PBEsol (partly with r²SCAN force constants) + T-matrix and Boltzmann transport predicts that an indium dopant on a carbon site in 4H-SiC (4H polytype, hexagonal (h) C site, charge +2, 3 unpaired electrons, no free-carrier scattering, 1e20 defects/cm³, 300 K, relaxation-time approximation) (remark: the same calculation in r2SCAN missed its lab check on dopants that give free carriers; the defect's scattering is probably a little low; leaves out scattering by the defect's spin or reorientation; from a small supercell, whose images affect the defect strongly) has a ν at 50% cumulative κ_L of 4.5 THz and a phonon mean free path (MFP) at which cumulative κ reaches 50% of the total of 200 nm.